DFT results

1. MgCu2O4 [Imma], nitrogen on the oxygen site (next to 2 Cu and 2 Mg), 12.5% N: GGA-PBEsol (remark: doubtful) density of states within about 0.4 eV of the Fermi level 0.667 states/eV per atom, net spin moment of the cell 2.169 μB, largest spin moment on one atom 0.745 μB
2. Sc3Zr(110) [P4/mmm], 9.0 Å film: vdW-DF2 (remark: doubtful: it includes the strain energy of another functional's geometry) surface energy 1.09 J/m2
3. ScCu3Ga2 [P63/mmc], (10-10) surface, 7.2 Å film: r²SCAN mean distance to the nearest neighbour 2.492 Å, distance between the film's outermost nuclei 5.939 Å, shortest distance between two atoms 2.433 Å
4. H8CdCuO4Cl4 [P-1], neutral hydrogen-site vacancy (site 3 of 4), 36-atom cell, from the pure elements: MACE-MPA-0 (machine-learned potential) formation energy 2.39 eV